Calculated properties

| Compound | Symmetry | Functional | Atomic volume [Å³ per atom] |
|---|---|---|---|
| TlCaRhI6 | P312 | PBEsol | 39 |